According to r²SCAN, ordered CdSe0.5Te0.5(100) (Pmn21, no. 31) (6.7 Å thin film) has a surface energy of 0.28 J/m².
According to GGA-PBE, TiScN2 (P4/mmm, no. 123) has a volume of 10.5 Å³ per atom.
According to DFT-LDA, InAgAu3(11-20) (P3m1, no. 156) (6.9 Å thin film) (remark: doubtful: it includes the strain energy of another functional's geometry) has a surface energy of 1.14 J/m².
At the GGA-PBE level, a neutral Si antisite on the Sn site in ordered Sn0.125Si0.875 (P-43m, no. 215) (Sn-rich environment, 32 atoms per supercell) shows a formation energy of -0.71 eV.